Computed values

Formula, Space group, Case, Method, Result
K3Nb2AsSe11, Cc, on the r2SCAN+rVV10 structure, PBEsol-1/2, calculated smallest direct gap 1.40 eV
cubic Ce3Pd3Bi4, I-43d, -, BEEF-vdW, longitudinal sound velocity 3.27 km/s; transverse sound velocity 1.70 km/s; Θ_D 190 K